Ca2Cu intermetallic (Pnma, #62) / DFT-PBE / density of states within about 0.4 eV of the Fermi level: 0.770 states/eV per atom